Computed values

crystal  symmetry  case  method  remark  result
β-Si3N4  P63/m  Zn on Si's site, charge -1, spin 1/2, about Cs symmetry, nucleus: N with 2 Si at 1.74 Å and 1 Zn at 1.99 Å, with the most spin  r2SCAN on HSE06 geometries  -  CQ(¹⁴N) 4.04 MHz; spin density integrated over the atom's Voronoi cell 0.685 electrons
alpha-GaN  -  F interstitial (F_i), charge 0, spin 1/2, about Cs symmetry, nucleus: N with 3 Ga at 1.88 to 1.95 Å and 1 F at 2.14 Å, with the most spin  r2SCAN on HSE06 geometries  this charge is never the stable one  CQ(¹⁴N) 3.79 MHz; spin density integrated over the atom's Voronoi cell 0.784 electrons
w-AlN  -  Al-on-N antisite (Al_N), charge +1, spin 3/2, about C3v symmetry, nucleus: N with 4 Al at 1.86 to 1.91 Å, 3.19 Å from the atom with the most spin, mean of 6 alike  PBEsol on HSE06 geometries  the sign means little, as η is near 1  CQ(¹⁴N) -0.31 MHz
Si2N2O  Cmc2_1  Al on the Si site (Al_Si), charge +1, spin 1, about C1 symmetry, nucleus: N with 2 Si at 1.76 to 1.77 Å and 1 Al at 1.90 Å, with the most spin, mean of 2 alike  r2SCAN on HSE06 geometries  -  CQ(¹⁴N) 3.50 MHz; spin density integrated over the atom's Voronoi cell 0.636 electrons